Computed values

## SnSiO4 (No. 20), neutral Si_{Sn}, 24-atom cell, from the pure elements
PBEsol results
defect formation enthalpy ΔHf: -4.50 eV